First-principles data

The reaction Sb(CH3)3(g) → Sb(CH3)2* + CH3* (dissociative adsorption; Sb(CH3)2 goes to the Sb atom and CH3 to the In atom) at two bonded surface atoms (bare In and bare Sb) on clean InSb (110) facet (1.80 nm² slab cell) was studied in r2SCAN+rVV10, where its R(Sb-Sb) in the transition-state geometry, new bond equals 3.55 Å, its d(C–In) at the TS (bond formed) equals 2.31 Å, its R(Sb-C) in the transition-state geometry, bond broken equals 3.05 Å and its lower bound on the imaginary vibrational wavenumber of the transition state equals 79 cm⁻¹.